compound	system	method	remark	longitudinal acoustic velocity along c (open circuit) [km s⁻¹]
w-Al$_{0.75}$Sc$_{0.25}$N:B with B at 2.08% of cation sites	fully relaxed Al$_{35}$Sc$_{12}$BN$_{48}$ supercell, one special quasi-random structure	r2SCAN meta-GGA	-	9.36
zirconium-doped wurtzite Al$_{0.75}$Sc$_{0.25}$N (6.25% of the cation sites) with 2.08% compensating cation vacancies	(0001) thin film under -3% biaxial strain, one quasirandom Al$_{32}$Sc$_{12}$Zr$_{3}$N$_{48}$ supercell	r2SCAN meta-GGA	not checked against measurements	9.05
w-GaN:Lu with Lu at 33.3% of cation sites	(0001) thin film under -1% biaxial strain, one quasirandom Ga$_{32}$Lu$_{16}$N$_{48}$ supercell	r2SCAN+rVV10	not checked against measurements	5.82
wurtzite AlN co-doped with Mg (16.7% of cation sites) and V (8.33% of cation sites)	fully relaxed Al$_{36}$Mg$_{8}$V$_{4}$N$_{48}$ supercell, one special quasi-random structure	GGA-PBEsol	-	9.61